DFT results

CdZn3S3Se [Amm2] by r2SCAN → hole mass (harmonic mean over directions) 0.403 m_e
Li$_{5}$PO [P4/mmm, #123] by PBEsol+D3(BJ) → hole mass (harmonic mean over directions) 0.365 m_e
ordered PbS$_{0.4}$Se$_{0.2}$Te$_{0.4}$ [I4mm, #107], under biaxial strain of +2.4% in the (110) plane by r2SCAN → hole mass (harmonic mean over directions) 0.438 m_e, energy relative to the unstrained cell 9.632 meV/atom, mean in-plane stress, positive in tension 1.956 GPa
ZnCa$_{4}$Te$_{5}$ [R-3m, #166] by vdW-DF-cx → hole mass (harmonic mean over directions) 0.329 m_e